Calculated properties

Ru(0001), with a quarter layer of O in hcp hollows (2×2), reaction NH3 → NH2* + H* (dissociative adsorption), 1.01 nm² cell
functional: transition-state theory on r2SCAN+rVV10
remark: this method missed its lab check on barriers
common logarithm of the rate constant in s⁻¹ for the adsorbed reactant to cross the barrier at 100 °C: -5.7
common logarithm of the rate constant in s⁻¹ for the adsorbed reactant to cross the barrier at 200 °C: -1.6
common logarithm of the rate constant in s⁻¹ for the adsorbed reactant to cross the barrier at 300 °C: 1.1
common logarithm of the rate constant in s⁻¹ for the adsorbed reactant to cross the barrier at 400 °C: 3.0

otherwise H-terminated Si(001)-(2×1), reaction C2H4(g) → C2H4* (addition to dangling bonds; one C atom bonds to each site) at the two atoms of one dimer (bare Ge and bare Ge), 2.36 nm² supercell
functional: transition-state theory on HSE06-D3(BJ)//r2SCAN+rVV10
remark: r2SCAN+rVV10 missed its lab check on barriers
common logarithm of the rate constant in s⁻¹ for the adsorbed reactant to cross the barrier at 800 °C: 10.6
common logarithm of the rate constant in s⁻¹ for the adsorbed reactant to cross the barrier at 1000 °C: 10.9

low-cristobalite SiO$_{2}$(101) with 4.9 single silanol groups per square nanometre, reaction O-BCl2* + NH3 → O-BCl(NH2)* + HCl (co-reactant's ligand exchange; following O-H* + BCl3 → O-BCl2* + HCl; the grafted B is bonded to one O of the surface), 1.63 nm² supercell
functional: transition-state theory on HSE06-D3(BJ)//r2SCAN+rVV10
remark: r2SCAN+rVV10 missed its lab check on barriers; the products lie above the transition state
common logarithm of the rate constant in s⁻¹ for the adsorbed reactant to cross the barrier at 100 °C: 0.4
common logarithm of the rate constant in s⁻¹ for the adsorbed reactant to cross the barrier at 200 °C: 3.2
common logarithm of the rate constant in s⁻¹ for the adsorbed reactant to cross the barrier at 300 °C: 5.0
common logarithm of the rate constant in s⁻¹ for the adsorbed reactant to cross the barrier at 400 °C: 6.2

Si(100)-(2×1):H with one H on each dimer atom, etch step (*Si)Si(OH)3 + H2O(g) + NH3(g) → *SiH + NH3(g) + Si(OH)4(g) (H2O breaking the last Si-Si back bond, with NH3 as the proton's relay; once the site has reacted with 2 H2O), 1.18 nm² supercell
functional: transition-state theory on ωB97M-V//r2SCAN+rVV10 with a CCSD(T) cluster correction
remark: r2SCAN+rVV10 missed its lab check on barriers
lg(k/s⁻¹) at 25 °C, reactant already adsorbed: 0.1
lg(k/s⁻¹) at 250 °C, reactant already adsorbed: 5.0
lg(k/s⁻¹) at 600 °C, reactant already adsorbed: 7.6

adsorbate-free anatase TiO$_{2}$(101), reaction MoO2Cl* → MoO2* + Cl* (further dissociation; following MoO2Cl2 → MoO2Cl* + Cl*; the grafted Mo is bonded to two O of the surface), 1.16 nm² supercell
functional: transition-state theory on rev-vdW-DF2//r2SCAN+rVV10
remark: not checked against measurements
log10 of the rate constant in s⁻¹ at 100 °C: -1.1
log10 of the rate constant in s⁻¹ at 200 °C: 1.6
log10 of the rate constant in s⁻¹ at 300 °C: 3.5
log10 of the rate constant in s⁻¹ at 400 °C: 4.7

clean Si(001)-(2×1) surface, ε$_{xx}$ = ε$_{yy}$ = +3.0%, reaction Al (second layer) + Si (top layer) → Al (top layer) + Si (second layer) (direct exchange between the top two layers; the two bonded atoms swap places directly, with no adatom or vacancy to help), 2.51 nm² supercell
functional: transition-state theory on RPBE//r2SCAN+rVV10
remark: not checked against measurements; a bare dimer is flat rather than buckled in some state; its electronic state is in doubt; on this stretched face a flat dimer may be lower
log10[k(400 °C)/s⁻¹], starting from an intermediate: 1.9
log10[k(600 °C)/s⁻¹], starting from an intermediate: 4.6
log10[k(800 °C)/s⁻¹], starting from an intermediate: 6.3
log10[k(1000 °C)/s⁻¹], starting from an intermediate: 7.4

OH/NH-terminated β-Si$_{3}$N$_{4}$(0001) (6.0 OH/nm², 6.0 NH/nm²), etch step (*N)SiF3 + HF(g) + H2O(g) → *NH + H2O(g) + SiF4(g) (HF breaking the last Si-N back bond, with H2O as the proton's relay; once the site has reacted with 2 HF), cell area 1.50 nm²
functional: transition-state theory on RPBE//r2SCAN+rVV10
remark: r2SCAN+rVV10 missed its lab check on barriers; the surface is metastable, as it has a lower form
log10 of the rate constant in s⁻¹ for passage from the adsorbed state through the TS at 25 °C: -11.3
log10 of the rate constant in s⁻¹ for passage from the adsorbed state through the TS at 250 °C: -1.5
log10 of the rate constant in s⁻¹ for passage from the adsorbed state through the TS at 600 °C: 3.6

Br-terminated Ge(100)-(2×1) (one Br per dimer atom), etch step (*Ge)GeBr3 → *GeBr + GeBr2(g) (GeBr2 leaving; once the site has reacted with 2 Br2), cell area 1.28 nm²
functional: transition-state theory on RPBE//r2SCAN+rVV10
remark: r2SCAN+rVV10 missed its lab check on barriers; includes the strain of a crowded layer
log10(k/s⁻¹) for barrier crossing at 25 °C: 9.9
log10(k/s⁻¹) for barrier crossing at 250 °C: 11.1
log10(k/s⁻¹) for barrier crossing at 600 °C: 11.8

stepped H-terminated 4H-SiC(0001) surface with bilayer-high steps, reaction H* + H* → H2(g) (recombinative desorption) at an atom of a step's edge and the lower terrace's nearest (C-H and Si-H), 2.62 nm² supercell
functional: transition-state theory on rev-vdW-DF2//r2SCAN+rVV10
remark: r2SCAN+rVV10 missed its lab check on barriers
log10 of the rate constant in s⁻¹ at 1100 °C: 1.6
log10 of the rate constant in s⁻¹ at 1350 °C: 3.7
log10 of the rate constant in s⁻¹ at 1600 °C: 5.2

monoclinic HfO$_{2}$($\bar{1}$11) with hydroxyl coverages of 2.3 OH/nm² (terminal) and 2.3 OH/nm² (bridging), reaction O-H* + Ru(EtCp)2 → O-Ru(EtCp)* + EtCpH (first ligand exchange), 1.31 nm² supercell
functional: transition-state theory on r2SCAN+rVV10
remark: this method missed its lab check on barriers; the products lie above the transition state; the reference surface relaxed to a lower form
common logarithm of the rate constant in s⁻¹ for the adsorbed reactant to cross the barrier at 100 °C: -13.3
common logarithm of the rate constant in s⁻¹ for the adsorbed reactant to cross the barrier at 200 °C: -7.8
common logarithm of the rate constant in s⁻¹ for the adsorbed reactant to cross the barrier at 300 °C: -4.2
common logarithm of the rate constant in s⁻¹ for the adsorbed reactant to cross the barrier at 400 °C: -1.7

clean AlN(10$\bar{1}$0), etch step *NH2 + *NH → *N + NH3(g) (NH3 forming from NH2 and a neighbouring NH; once the site has reacted with 3 HF), 0.93 nm² supercell
functional: transition-state theory on RPBE//r2SCAN+rVV10
remark: not checked against measurements; the initial surface may have a lower form; the products lie above the transition state
log10 of the rate constant for crossing the barrier (in s⁻¹) at 25 °C: -33.5
log10 of the rate constant for crossing the barrier (in s⁻¹) at 250 °C: -13.3
log10 of the rate constant for crossing the barrier (in s⁻¹) at 600 °C: -2.5

GaN(0001) with H background coverage around the reaction site, reaction NH2* + H* → NH* + H2(g) (elimination from an adsorbed fragment; the group's H leaves with the other site's H) at two neighbouring top atoms (Ga-NH2 and Ga-H), 0.75 ML H coverage, 1.05 nm² surface cell
functional: transition-state theory on rev-vdW-DF2//r2SCAN+rVV10
remark: not checked against measurements; the surface rearranged as it relaxed
log10 of the rate constant in s⁻¹ at 700 °C: 4.5
log10 of the rate constant in s⁻¹ at 900 °C: 6.1
log10 of the rate constant in s⁻¹ at 1100 °C: 7.2